We ran MACE-MPA-0 (machine-learned potential) on cubic Ge6SiO8 [F-43m, No. 216] and found that its longitudinal speed of sound in a polycrystal is 4.365 km/s, its transverse speed of sound in a polycrystal is 2.292 km/s and its elastic Debye temperature is 302.9 K.

When WCoIrRh [I-4m2] is calculated with PBEsol, the longitudinal speed of sound in a polycrystal is 5.684 km/s, the transverse speed of sound in a polycrystal is 3.163 km/s and the elastic Debye temperature is 441.6 K.

When cubic Sc2GeSe4 [Fd-3m, No. 227] is calculated with PET-MAD-S 1.6 (machine-learned potential), the longitudinal speed of sound in a polycrystal is 3.970 km/s, the transverse speed of sound in a polycrystal is 1.682 km/s and the elastic Debye temperature is 191.7 K.

We ran PBEsol on orthorhombic W2Cr3V [Amm2, No. 38] and found that its longitudinal speed of sound in a polycrystal is 5.965 km/s, its transverse speed of sound in a polycrystal is 3.097 km/s and its elastic Debye temperature is 439.1 K.

When orthorhombic Mo4TaW [Cmmm, No. 65] is calculated with PBEsol, the longitudinal speed of sound in a polycrystal is 5.807 km/s, the transverse speed of sound in a polycrystal is 3.082 km/s and the elastic Debye temperature is 409.5 K.

When cubic Sc3LaS4 [Pm-3m, No. 221] is calculated with HSE06, the longitudinal speed of sound in a polycrystal is 6.095 km/s, the transverse speed of sound in a polycrystal is 3.215 km/s and the elastic Debye temperature is 395.2 K.

We ran PBEsol on orthorhombic B5PAs2Sb2 [Imm2, No. 44] and found that its longitudinal speed of sound in a polycrystal is 7.191 km/s, its transverse speed of sound in a polycrystal is 4.570 km/s and its elastic Debye temperature is 611.1 K.

When cubic Cu2TaMg [Fm-3m, No. 225] is calculated with PET-OMAD-S (machine-learned potential), the longitudinal speed of sound in a polycrystal is 4.702 km/s, the transverse speed of sound in a polycrystal is 2.457 km/s and the elastic Debye temperature is 336.2 K.

When monoclinic Ir6ZrHf2Sc3 [C2/m, No. 12] is calculated with PBEsol, the longitudinal speed of sound in a polycrystal is 4.594 km/s, the transverse speed of sound in a polycrystal is 2.313 km/s and the elastic Debye temperature is 302.0 K.

When cubic AlPtMoW [F-43m, No. 216] is calculated with EAM (force field), the longitudinal speed of sound in a polycrystal is 4.594 km/s, the transverse speed of sound in a polycrystal is 2.103 km/s and the elastic Debye temperature is 277.2 K.

We ran PBEsol on BaCa3Pd [Pm-3m] and found that its longitudinal speed of sound in a polycrystal is 3.535 km/s, its transverse speed of sound in a polycrystal is 1.901 km/s and its elastic Debye temperature is 189.3 K.

We ran MACE-MPA-0 (machine-learned potential) on cubic In3MgO [Pm-3m, No. 221] and found that its longitudinal speed of sound in a polycrystal is 2.425 km/s, its transverse speed of sound in a polycrystal is 1.304 km/s and its elastic Debye temperature is 158.8 K.

We ran PBEsol on tetragonal Zn4SeS2Te [I-4, No. 82] and found that its longitudinal speed of sound in a polycrystal is 4.601 km/s, its transverse speed of sound in a polycrystal is 2.442 km/s and its elastic Debye temperature is 290.2 K.

When InGa2BAs3P [Cm] is calculated with PET-OMat-S (machine-learned potential), the longitudinal speed of sound in a polycrystal is 4.858 km/s, the transverse speed of sound in a polycrystal is 2.780 km/s and the elastic Debye temperature is 329.6 K.

We ran PBEsol on TiWSi4 [F222] and found that its longitudinal speed of sound in a polycrystal is 7.221 km/s, its transverse speed of sound in a polycrystal is 4.370 km/s and its elastic Debye temperature is 603.5 K.

When PtRhCu10 [C2/m] is calculated with PBEsol, the longitudinal speed of sound in a polycrystal is 4.927 km/s, the transverse speed of sound in a polycrystal is 2.309 km/s and the elastic Debye temperature is 339.1 K.